Calculated properties

Ge(100)-p(2×2) (clean, buckled dimers), surface Ge atom (bonded to 3 Ge, and to C of the adsorbate; 0.6 Å below the adsorbate-free surface's top heavy atom) beside intact adsorbed CF3COOH, 0.78 nm⁻² coverage by r2SCAN ΔSCF on r2SCAN+rVV10 geometries (remark: a 3p hole stands in for the 3d one) → Ge 3d5/2 core ionization energy (relative to the vacuum level of the surface with no adsorbate, calibrated using one experimental peak) 33.77 eV, binding energy offset of the germanium 3d5/2 photoemission peak from the substrate's own peak -0.02 eV, initial-state component of the Ge 3d5/2 binding energy shift with respect to the substrate line -0.12 eV, final-state (screening) contribution to the Ge 3d5/2 binding energy shift from the substrate line 0.10 eV